Simulation summary

formula; case; theory; remark; E_ads of the molecule (negative = bound) [eV]
Cl-terminated Si0.5Ge0.5(100)-(2×1) (one Cl per dimer atom); Ge2H6 adsorbed, supercell area of 1.22 nm²; HSE06-D3(BJ)//r2SCAN+rVV10; "not checked against measurements; a lower, reacted state exists; one random arrangement of the alloy"; -0.33